Computed values

C dangling bond with three Si back bonds near the interface of SiO2 on 4H-SiC{0001} polar faces, 0.8 Å into the 4H-SiC from interface 2, the C face, (000-1), of 4H-SiC against SiO2, total charge +1, reaction: C-H + H in a bond of the channel → bare C + H2 by HSE (remark: one path at one site in one model; an end point may not be fully relaxed; the path dips below its start; this method missed its lab check) => energy of the initial state relative to the neutral dangling bond alone, H2 in the gas and a hole at the valence edge of 4H-SiC -1.55 eV
dangling bond of Si3≡C• type near the Al2O3/4H-SiC(0001) interface, 1.0 Å into the 4H-SiC from interface 2, the C face, (000-1), of 4H-SiC against Al2O3, total charge +1, reaction: among the atoms of C-H + H on an anion, a step that breaks C-H, O-Al and O-H and forms C-H, O-H and Al-O by HSE (remark: one path at one site in one model; not checked against measurements) => energy of the initial state relative to the neutral dangling bond alone, H2 in the gas and a hole at the valence edge of 4H-SiC -2.99 eV, energy of the final state relative to the neutral dangling bond alone, H2 in the gas and a hole at the valence edge of 4H-SiC -2.48 eV